amorphous InGaZnO4 slab bearing 6.9 OH per square nanometer of surface, band of the bend of OH bonded to Ga and In (the lower in wavenumber of 2 such; one mode per cell) at the reacting site before the step O-GaMe2* + H2O → O-GaMe(OH)* + CH4 (earlier: GaMe3 binds at O-H and loses Me as CH4), cell area 1.2 nm² by PBEsol (remark: such values missed their lab check in r2SCAN+rVV10; one small patch, and a learned potential made the glass; noisy force constants) => harmonic vibrational wavenumber ν̃ 807 cm^-1
surface-hydroxylated α-Al2O3(0001) with bridge-bonded OH at an areal density of 15.3 nm⁻², band of the bend of OH bonded to two Al (the highest in wavenumber of 3 such; one mode per cell) at the reacting site before the step O-H* + SiPh(OMe)3 → O-SiPh(OMe)2* + MeOH, cell area 1.4 nm² by r²SCAN+rVV10 (remark: such values missed their lab check in r2SCAN+rVV10) => harmonic vibrational wavenumber ν̃ 931 cm^-1, harmonic frequency with H replaced by D 706 cm^-1
bare Ru(0001) surface, band of the in-plane vibration of H bonded to three Ru (the higher in wavenumber of 2 such; 6 modes per cell) at the reacting site after the step SiH2* → SiH* + H* (earlier: SiH4 dissociates at its bond to H, then the fragment gives H to the face), cell area 1.0 nm² by r²SCAN+rVV10 (remark: such values missed their lab check in r2SCAN+rVV10; one H had left the Si atom beforehand, which the equation doesn't show; the product may have lower forms) => intensity-weighted mean harmonic frequency 829 cm^-1, harmonic frequency with H replaced by D 587 cm^-1
Cu2O [Pn-3m], N on O's site next to a vacancy of O, charge 0, Cs but nearly C2v symmetry, local vibrational mode: the 2nd highest of 3 by HSE06 at r²SCAN's lattice (remark: its lab check passed, but had no case like this) => ω_harm 701 cm^-1
α-cristobalite SiO2(101) with 4.9 single silanols per nm², band of the bend of OH bonded to Si (the higher in wavenumber of 2 such; one mode per cell) at the reacting site before the step Zn-O-H* + Hf(NMe2)4 → Zn-O-Hf(NMe2)3* + HNMe2 (earlier: ZnMe2 binds at O-H and loses Me as CH4, then H2O replaces the grafted group's Me with OH, releasing CH4), 1.6 nm² cell by rev-vdW-DF2 (remark: such values missed their lab check in r2SCAN+rVV10) => harmonic vibrational wavenumber ν̃ 1127 cm^-1
Ge(111), with one H on each top Ge atom, band of the rock of CH3 bonded to N (the 2nd highest in wavenumber of 3 such; 3 modes per cell) at the reacting site after the step Ge-H* + Hf(NMe2)4 → Ge-Hf(NMe2)3* + HNMe2, 1.2 nm² cell by rev-vdW-DF2 (remark: the product may have lower forms) => intensity-weighted mean harmonic frequency 1112 cm^-1
bare Mo(110) surface, band of the rock of CH3 bonded to three Mo (the higher in wavenumber of 2 such; one mode per cell) at the reacting site after the step GaMe3 → GaMe2* + Me*, cell area 1.1 nm² by rev-vdW-DF2 (remark: such values missed their lab check in r2SCAN+rVV10; the product may have lower forms) => harmonic vibrational wavenumber ν̃ 583 cm^-1
hydroxylated monoclinic HfO2(-111) slab carrying 2.3 bridging and 2.3 terminal OH groups per square nanometer, gain peak (mostly the antisymmetric deformation of CH3 bonded to C; the lower in wavenumber of 2 such) in the infrared difference spectrum (after less before, reacting groups only, field normal to the surface, 20 cm-1 line width) of the step O-H* + GaEt3 → O-GaEt2* + C2H6, cell area 1.3 nm² by r²SCAN+rVV10 (remark: such values missed their lab check in r2SCAN+rVV10; the product may have lower forms) => harmonic vibrational wavenumber ν̃ 1470 cm^-1
3C-carborundum [F-43m], antisite carbon on the silicon sublattice adjacent to an interstitial hydrogen atom, 3C polytype, charge +1, C3v symmetry, local vibrational mode: the 2nd highest of 4, 2-fold degenerate by r2SCAN (remark: may lie within the host's longitudinal optical band) => ω_harm 999 cm^-1, ω_harm (90-site cell, 1 k-point) 1002 cm^-1, wavenumber ν̃ in the harmonic approximation for ²H on the defect's H site 992 cm^-1, harmonic LVM frequency (defect carbon as ¹³C instead of ¹²C) 987 cm^-1
hydrogen-terminated silicon (100)-(2×1) with one hydrogen atom at each end of every dimer, band of the umbrella of CH3 bonded to C (6 modes per cell) at the reacting site after the step Si-H* + Mo(NtBu)2(NMe2)2 → Si-Mo(NtBu)2(NMe2)* + HNMe2, cell area 1.2 nm² by rev-vdW-DF2 (remark: the product may have lower forms) => intensity-weighted mean harmonic frequency 1335 cm^-1
β-Si3N4(0001) with 6.0 NH2 and 6.0 NH per nm², band of the bend of NH bonded to two Si (the highest in wavenumber of 3 such; one mode per cell) at the reacting site before the step N-HfCl3* + NH3 → N-HfCl2(NH2)* + HCl (earlier: HfCl4 binds at N-H and loses Cl as HCl), 1.5 nm² cell by rev-vdW-DF2 (remark: such values missed their lab check in r2SCAN+rVV10) => harmonic vibrational wavenumber ν̃ 1187 cm^-1
(NH2 + H)/GaN(10-10) at full coverage (one NH2 atop each surface Ga, one H atop each surface N), band of the symmetric Si-C stretch of CH3 bonded to Si (one mode per cell) at the reacting site after the step N-H* + SiMe3(NMe2) → N-SiMe3* + HNMe2, cell area 1.0 nm² by PBEsol (remark: another conformer than in r2SCAN+rVV10; the product may have lower forms) => harmonic vibrational wavenumber ν̃ 615 cm^-1
indium(III) phosphide, antisite phosphorus on the indium sublattice adjacent to indium-site tin, charge +1, Cs symmetry, local vibrational mode: the 7th highest of 11, mostly of atoms other than the defect's P, in a phonon gap by r2SCAN (remark: its lab check passed, but had no case like this) => ω_harm 267 cm^-1
zinc-blende ZnS(110) with 1 ML of H2S (one per surface Zn), one-third dissociated into SH and H, band of the antisymmetric S-H stretch of hydrogen-bonded SH2 bonded to Zn (one mode per cell) at the reacting site after the step S-H* + MoO2Cl2 → S-MoO2Cl* + HCl, cell area 1.2 nm² by rev-vdW-DF2 (remark: the product may have lower forms) => harmonic vibrational wavenumber ν̃ 2221 cm^-1